Simulation summary

compound & theory & remark & result \\
\hline
melt-quenched amorphous W$_{50}$Cu$_{25}$Hf$_{10}$N$_{15}$ & r²SCAN & a learned potential made the glass & material density 14.78 g cm⁻³; average atomic coordination 11.0; average bond length d$_{avg}$ 2.723 Å; ΔE$_{f}$ 0.0802 eV per atom \\
melt-quenched amorphous (GeO$_{2}$)$_{0.5}$(TiO$_{2}$)$_{0.364}$(Ta$_{2}$O$_{5}$)$_{0.08}$(La$_{2}$O$_{3}$)$_{0.057}$ & r2SCAN+rVV10 & a learned potential made the glass & material density 4.788 g cm⁻³; modulus of elasticity in tension 73.8 GPa; average cation coordination 5.12; average bond length d$_{avg}$ 1.961 Å; ΔE$_{f}$ -2.62 eV per atom \\
melt-quenched amorphous Sn$_{7}$As$_{7}$Se$_{86}$ & r2SCAN+rVV10 & a learned potential made the glass & material density 4.402 g cm⁻³; modulus of elasticity in tension 13.3 GPa; average atomic coordination 2.23; average bond length d$_{avg}$ 2.431 Å; ΔE$_{f}$ -0.00553 eV per atom \\
melt-quenched amorphous (Al$_{2}$O$_{3}$)$_{0.525}$(B$_{2}$O$_{3}$)$_{0.169}$(SiO$_{2}$)$_{0.305}$ & r2SCAN+rVV10 & a learned potential made the glass & material density 2.746 g cm⁻³; modulus of elasticity in tension 111 GPa; average cation coordination 4.18; average bond length d$_{avg}$ 1.713 Å; ΔE$_{f}$ -3.01 eV per atom \\
amorphous Al64Si21Ti15 oxide & r2SCAN+rVV10 & a learned potential made the glass & material density 3.094 g cm⁻³; modulus of elasticity in tension 132 GPa; average cation coordination 4.60; average bond length d$_{avg}$ 1.798 Å; ΔE$_{f}$ -3.15 eV per atom \\
melt-quenched amorphous (SiO$_{2}$)$_{0.639}$(La$_{2}$O$_{3}$)$_{0.265}$(Al$_{2}$O$_{3}$)$_{0.095}$ & r2SCAN+rVV10 & a learned potential made the glass & material density 4.271 g cm⁻³; modulus of elasticity in tension 80.6 GPa; average cation coordination 5.29; average bond length d$_{avg}$ 2.116 Å; ΔE$_{f}$ -3.37 eV per atom \\
a-Fe$_{73}$Sc$_{13}$B$_{14}$ & r²SCAN & a learned potential made the glass & material density 6.463 g cm⁻³; average atomic coordination 12.1; average bond length d$_{avg}$ 2.584 Å; ΔE$_{f}$ 0.0248 eV per atom \\
melt-quenched amorphous (HfO$_{2}$)$_{0.746}$(SiO$_{2}$)$_{0.135}$(TiO$_{2}$)$_{0.083}$(Al$_{2}$O$_{3}$)$_{0.036}$ & r2SCAN+rVV10 & a learned potential made the glass & material density 7.707 g cm⁻³; modulus of elasticity in tension 133 GPa; average cation coordination 5.87; average bond length d$_{avg}$ 2.033 Å; ΔE$_{f}$ -3.55 eV per atom \\